* L21 NbRu$_{2}$Al, Fe-for-Ru substitution, 1 in 16: DFT-LDA electronic density of states near the Fermi level (within about 0.4 eV) 0.147 states/eV per atom
* Ta$_{6}$Mo$_{5}$Co [Immm]: DFT (PBEsol) electronic density of states near the Fermi level (within about 0.4 eV) 0.623 states/eV per atom
* NaCl-type scandium monoselenide: r²SCAN+rVV10 electronic density of states near the Fermi level (within about 0.4 eV) 0.633 states/eV per atom
* Mn3Si [Fm-3m]: r2SCAN meta-GGA (remark: doubtful: the run may have ended in a false, metastable or unconverged electronic or spin state) electronic density of states near the Fermi level (within about 0.4 eV) 0.610 states/eV per atom, spin polarization near E$_{F}$ -42.52 %, largest atomic spin magnetic moment 1.653 μ_B; vs lab value: ordered moment = 2 μB (Heusler type, for Mn, Mn I site, approximate)